## orthorhombic PH<sub>2</sub>F<sub>3</sub> [Cmc2<sub>1</sub>]
r2SCAN+rVV10 results
field gradient Vzz (P): -13.6 ×10²¹ V/m²
field gradient's asymmetry (P): 0.14
field gradient Vzz (H): 1.77 ×10²¹ V/m²
field gradient's asymmetry (H): 0.03
quadrupole coupling size (H): 0.122 MHz
highest NQR line (H): 0.092 MHz

## SrAg2BiSb [P4/nmm]
r2SCAN+rVV10 results
mean Bader charge (Sr): 1.45 e
mean Bader charge (Ag): -0.28 e
mean Bader charge (Bi): -0.20 e
mean Bader charge (Sb): -0.69 e

## hexagonal Ce-Zn compound CeZn<sub>5</sub> [P6/mmm]
DFT-r2SCAN results
plasma frequency: 3.70 eV
rms Fermi velocity: 4.91 ×10⁵ m/s
resistivity times mean free path: 19.2 ×10⁻¹⁶ Ω m²
lowest plasma frequency: 3.32 eV
highest plasma frequency: 4.35 eV
resistivity times mean free path along best axis: 14.0 ×10⁻¹⁶ Ω m²

## orthorhombic yttrium manganese germanide (Y<sub>2</sub>Mn<sub>3</sub>Ge<sub>5</sub>) [Ibam]
DFT-r2SCAN results
net magnetic moment: 0.00 μB per atom

## Sr3CoNb2O9 [C2/m]
r2SCAN+U results
formation energy: -3.04 eV per atom

## V11W2 [R-3m]
DFT-r2SCAN results
mean Bader charge (V): 0.14 e
mean Bader charge (W): -0.76 e

## tetragonal lanthanum magnesium palladium phosphide (LaMgPd<sub>5</sub>P<sub>2</sub>) [P4/mmm]
DFT-r2SCAN results
formation energy: -0.91 eV per atom

## cubic indium silicide (InSi<sub>23</sub>) [Pm-3n]
DFT-r2SCAN results
volume: 22.2 Å³ per atom

## orthorhombic tungsten iron germanide (WFe<sub>14</sub>Ge) [Cmmm]
DFT-r2SCAN results
site moments (W): -0.54 μB
site moments (Ge): -0.08 μB

## triclinic C<sub>7</sub>H<sub>10</sub>FN<sub>3</sub>O<sub>3</sub>S [P-1]
r2SCAN+rVV10 results
electron mass (at 9° from [1−10]): 7.6 m_e
electron mass (at 24° from [110]): 33 m_e
electron mass (at 13° from c): 48 m_e

## orthorhombic strontium iron silicide (SrFe<sub>2</sub>Si<sub>2</sub>) [Fddd]
DFT-r2SCAN results
log moment slope with log volume: 2.28
hydrostatic bulk modulus: 62.0 GPa

## orthorhombic yttrium rhodium silicide (Y<sub>4</sub>Rh<sub>3</sub>Si) [Pmm2]
DFT-r2SCAN results
elastic constant (C11): 108 GPa
elastic constant (C12): 97.4 GPa
elastic constant (C13): 76.6 GPa
elastic constant (C22): 107 GPa
elastic constant (C23): 79.7 GPa
elastic constant (C33): 132 GPa